the reaction cyclo[CH(SiH2)CHCHCHCH]* → (Cp)* + SiH2* on Si-terminated Mo3Si(110) | RPBE//rev-vdW-DF2 (remark: not checked against measurements) | ΔE of reaction with adsorbates at infinite separation -0.14 eV
one Ar atom on free-standing graphene with a 21.8° tilt boundary of pentagons and heptagons | HSE06-D3(BJ) on r2SCAN+rVV10 geometries (remark: r2SCAN+rVV10 missed its lab check on the few such cases measured) | physisorption energy E_phys (negative if exothermic) -0.103 eV
reaction Ni(iPr-amd)2* → Ni(CH3CH(CH2)NC(CH3)NCH(CH3)CH3)(iPr-amd)* + H* on Al/Ni-terminated NiAl(110) precovered with 8.5 H per nm², 1.64 nm² cell, iPr-amd: N,N'-diisopropylacetamidinate | rev-vdW-DF2 (remark: this method missed its lab check on clean surfaces' barriers) | activation energy (E_a) relative to the adsorbed reactant state 1.30 eV
Os₂Al₃ intermetallic (space group I4/mmm, tetragonal), exchange of a host Os atom with a neighboring Os vacancy, hop length 3.11 Å, hop vector (0, -1, 0) in units of the lattice vectors a, b, c | LAK + a wind-force scattering model (remark: the same calculation in r2SCAN missed its lab check; its sign is often wrong in transition metals) | wind effective valence times resistivity, K, with the current parallel to the atomic jump (negative sign for a wind force along the electron flow) -551 μΩ cm
dissociation of adsorbed SiH₂Cl into adsorbed SiHCl and H on Mo(321) | harmonic transition-state theory on RPBE//rev-vdW-DF2 | log10 k_f(200 °C) in s⁻¹ 12.8 | log10 k_f(300 °C) in s⁻¹ 12.9 | log10 k_f(400 °C) in s⁻¹ 13.0 | base-10 logarithm of the per-site reverse rate constant in s⁻¹ at 300 °C and unit coverages 8.6
dissociative attachment process e + CoBr₃ → Br⁻ + CoBr₂ in the gas phase | B2GP-PLYP-D3(BJ)//ωB97X-D3(BJ) (remark: not checked against measurements) | thermodynamic threshold (T = 0 K) -1.93 eV
low-density amorphous InGaZnO₄ (5.24 g/cm³), O atom (bonded to 2 In, 1 Ga and 1 Zn; 3.68 Å from the defect) at an O vacancy holding one H (charge -1; as H on metal; the missing O was bonded to 2 Ga and 1 Zn; nearest metals Zn at 1.5 Å, Ga at 1.7 Å, Ga at 2.1 Å, In at 3.3 Å and In at 3.8 Å) | r2SCAN (remark: not checked against measurements; a learned potential made the glass; metals trap two of the electrons, and in HSE06 such forms are almost never as stable as charge +1; without the cell's charged background, about 0.2 eV higher per unit of positive charge; with the core hole its sign may differ) | initial-state O 1s core-level binding energy shift relative to the O average in the defect-free film 0.31 eV | initial-state contribution to the O 1s binding energy shift, referenced to the same atom with no defect present -0.30 eV
α-Al₂O₃, oxygen self-interstitial, charge -1, spin 1/2, about C2 symmetry, nucleus: Al with 7 O at 1.85 to 2.14 Å, 1.85 Å from the atom with the most spin, mean of 2 alike | r2SCAN on HSE06 geometries (remark: this charge is never the stable one; the isotropic part lacks core polarization) | isotropic component of the aluminum-27 hyperfine interaction -27.8 MHz | axial hyperfine coupling constant b of ²⁷Al with A∥ = a + 2b 0.75 MHz
β-ZrF4(-111), ligand transfer F* + SiHCl(CH3)2 → Cl* + SiHF(CH3)2, which hands Cl to a top Zr atom (originally bonded to 6 F), 1.80 nm² cell | r2SCAN+rVV10 | change in zero-point energy from the adsorbed state to the transition state 0.00 eV | ZPE correction to the transition-state energy (vs. separated reactants) 0.03 eV | change in zero-point energy on adsorption, before reaction 0.03 eV | zero-point correction to ΔE_r, non-interacting reactants to non-interacting products 0.00 eV
Si(001) 2x1 (rest of the surface covered with H), reaction CH2CH(CH3)2* → H* + CH2C(CH3)2(g) (β-hydride elimination; the group's β H atom goes to the Si atom that bore the alkyl) at the two atoms of one dimer (Si-CH2CH(CH3)2 and Si-H), lateral cell size 2.36 nm² | HSE06-D3(BJ)//r2SCAN+rVV10 with a ωB97M-V cluster correction (remark: not checked against measurements) | reaction energy to the separated products 1.51 eV | reaction energy (to the adsorbed products, before desorption) 1.28 eV | energy change on desorption of the product molecule (adsorbed → gas) 0.23 eV
O₂ interstitial in amorphous In-Ga oxide with a cation ratio of In:Ga = 2:1, averaged over void-adjacent sites | HSE06 (remark: a learned potential made the glass; not checked against measurements, and a related check on crystals missed) | effective two-electron correlation energy (U_eff) 0.41 eV
zinc-blende Ge₀.₅Si₀.₅, substitutional boron on the germanium site, ordered structure, -1 charge state, defect concentration 1×10²⁰ cm⁻³, electron-phonon scattering neglected | r2SCAN + T-matrix and Boltzmann transport (remark: this method missed its lab check on dopants that give free carriers; the real, disordered material conducts heat much less well) | loss of lattice thermal conductivity (LTC) at 300 K 40 % | extra thermal resistivity at T = 300 K 5.2 m K/kW
ion-pair production in the gas phase (e + PH(NH₂) → PH⁺ + NH₂⁻ + e) | B2GP-PLYP-D3(BJ)//ωB97X-D3(BJ) (remark: not checked against measurements; a structure keeps a stray imaginary mode) | thermodynamic threshold (T = 0 K) 12.66 eV
gaseous tris(tert-butoxy)(hydroxy)silane (Si(OH)(OtBu)3), Si atom (bonded to 4 O), isolated, in vacuum | r2SCAN on r2SCAN+rVV10 geometries | atoms-in-molecules (AIM) charge on Si in the ground state 3.20 e | final-state partial charge on Si from Bader analysis, including the charge of the core hole 3.42 e
gallium nitride (GaN), Ga vacancy, -3 charge state, 1 × 10²⁰ defects per cm³, excluding scattering by free carriers, isotropic average | PBEsol (partly with r2SCAN force constants) + T-matrix and Boltzmann transport (remark: the same calculation in r2SCAN missed its lab check on dopants that give free carriers; the defect's scattering is probably a little low; a lower structure may have been missed; this charge state may not be the stable one) | loss of lattice thermal conductivity (LTC) at 300 K 62 % | extra thermal resistivity at T = 300 K 7.4 m K/kW
the gas-phase dissociative ionization e⁻ + NbFCl2 → NbCl2 + F⁺ + 2 e⁻ | PBE0-D3(BJ)//ωB97X-D3(BJ) (remark: not checked against measurements) | thermodynamic threshold (T = 0 K) 23.16 eV
gas-phase reaction Rh(C5Me5)(chd) + NH3 → Rh(NH2)(chd) + C5Me5H, chd: 1,3-cyclohexadiene | ωB97M-V//PBE0-D3(BJ) (remark: not checked against measurements) | ΔH_298K for the reaction 212.1 kJ/mol | G(products) − G(reactants) at 298 K and 1 bar 198 kJ/mol | G(products) − G(reactants) at 500 K and 1 bar 188 kJ/mol | G(products) − G(reactants) at 700 K and 1 bar 178 kJ/mol
gas-phase ion-pair formation e⁻ + Ga(C5Me5)Me → GaMe⁺ + C5Me5⁻ + e⁻ | ωB97M-V//ωB97X-D3(BJ) (remark: not checked against measurements) | thermodynamic threshold (T = 0 K) 7.57 eV
nickel cluster (n = 5) on a graphene support, unreacted adsorbed state | r2SCAN+rVV10 (remark: this method missed its lab check) | energy of the heaped or upright form less the flat-lying form -0.95 eV
surface-hydroxylated m-HfO₂(1̄11) (2.3 OH_t and 2.3 OH_br per nm²), Si atom (bonded to 2 H and 2 N, and to O of the surface) of intact adsorbed SiH2(NHtBu)2, adsorbate coverage of 0.76 per nm² | HSE06 ΔSCF on r2SCAN+rVV10 geometries (remark: its lab check passed, but had no case like this) | Si 2p3/2 XPS peak position on a binding-energy scale zeroed at the adsorbate-free surface's vacuum level and calibrated with one measured line 105.91 eV
hydroxylated (101) face of α-cristobalite (SiO₂) bearing 4.9 Q³ silanols per nm², etch step (*O)2SiCl2 + HF(g) → (*O)SiCl2F + *OH (HF breaking the Si-O back bond; once the site has reacted with 1 HCl), 1.63 nm² slab model | transition-state theory on RPBE//r2SCAN+rVV10 (remark: r2SCAN+rVV10 missed its lab check on barriers) | common logarithm of the rate in s⁻¹ per empty site for crossing the barrier from the gas at 1 Torr and 25 °C -20.8 | common logarithm of the rate in s⁻¹ per empty site for crossing the barrier from the gas at 1 Torr and 250 °C -11.0 | common logarithm of the rate in s⁻¹ per empty site for crossing the barrier from the gas at 1 Torr and 600 °C -5.6 | log₁₀[k(25 °C)/s⁻¹] for reaction from the adsorbed complex -15.9 | log₁₀[k(250 °C)/s⁻¹] for reaction from the adsorbed complex -3.9 | log₁₀[k(600 °C)/s⁻¹] for reaction from the adsorbed complex 2.4
splitting of chemisorbed WO(OH)Cl₂ into adsorbed WO₂Cl₂ and a hydrogen adatom on Si-terminated WSi₂(112) with the tetragonal structure | harmonic transition-state theory on rev-vdW-DF2 (remark: this method missed its lab check on barriers) | base-10 logarithm of the per-site reverse rate constant in s⁻¹ at 300 °C and unit coverages -1.3
Mo–I pair (neutral atoms, isolated), lowest electronic state found, relative to the separated-atom limit | scalar-relativistic ωB97M-V (remark: not checked against measurements) | E_int at R = 2.4 Å -2.465 eV
calcium silicide (CaSi₂) (space group R3̄m, rhombohedral), exchange of a host Si atom with a neighboring Si vacancy, Si(6c) → Si(6c) jump between equivalent sites, d = 3.87 Å, fractional displacement (0, 1, 0), site with nearest neighbor Si at 2.43 Å | RPBE + a wind-force scattering model (remark: the same calculation in r2SCAN missed its lab check; the scattering model may not suit this case; may be far off, as the crystal has few carriers; the jump passes through an intermediate minimum) | wind effective valence times resistivity, K, with the current parallel to the atomic jump (negative sign for a wind force along the electron flow) -204 μΩ cm